First-principles data

ordered Hf0.5Zr0.5O2 [Pc, #7], substitutional Al impurity at the Hf site paired with a substitutional N impurity at the O site, polar orthorhombic phase, Hf and Zr in alternate (001) planes, charge +1, spin 1/2, on the O site with 2 Hf and 1 Zr at a mean 2.11 Å, about C1 symmetry, nucleus: Zr with 7 O at 2.04 to 2.30 Å, 3.08 Å from the atom with the most spin | PBEsol on HSE06 geometries | CQ(⁹¹Zr) -41.9 MHz | ∫(ρ↑ − ρ↓) dV over the atom's Voronoi cell 0.012 electrons